formula & case & method & result \\
\hline
gaseous Mg(vinyl)Cl & - & PBE0-D3(BJ) & Mg-C distance (centre to ligand) 2.055 Å; Mg-Cl distance (centre to ligand) 2.188 Å; intrinsic atomic orbital charge on the central Mg 1.49 e; Bader charge on the central Mg 1.63 e \\
gaseous MgMe2 & - & PBE0-D3(BJ) & Mg-C distance (centre to ligand) 2.087 Å; intrinsic atomic orbital charge on the central Mg 1.38 e; Bader charge on the central Mg 1.56 e \\
gaseous MgMe & name: methylmagnesium & ωB97X-D3(BJ) & Mg-C distance 2.107 Å \\
gaseous MgCp(NHMe)⁺ & doublet, cation of: (cyclopentadienyl)(methylamido)magnesium & ωB97X-D3(BJ) & Mg-C distance (center to ligand) 2.244 Å; Mg-N distance 2.067 Å; Cp-Mg-N angle 176 degrees \\
gaseous Mg(nPr)Cl & - & PBE0-D3(BJ) & Mg-C distance (centre to ligand) 2.086 Å; Mg-Cl distance (centre to ligand) 2.196 Å; intrinsic atomic orbital charge on the central Mg 1.45 e; Bader charge on the central Mg 1.59 e \\
gaseous MgCp(SMe) & name: (cyclopentadienyl)(methanethiolato)magnesium & ωB97X-D3(BJ) & Mg-C distance (center to ligand) 2.303 Å; Mg-S distance 2.281 Å; Cp-Mg-S angle 178 degrees \\
gaseous Mg(iBu)Cl & - & PBE0-D3(BJ) & Mg-C distance (centre to ligand) 2.088 Å; Mg-Cl distance (centre to ligand) 2.197 Å; intrinsic atomic orbital charge on the central Mg 1.44 e; Bader charge on the central Mg 1.59 e \\
gaseous MgEt(OH) & name: ethyl(hydroxo)magnesium & ωB97X-D3(BJ) & Mg-C distance (center to ligand) 2.086 Å; Mg-O distance 1.771 Å; C-Mg-O angle 180 degrees \\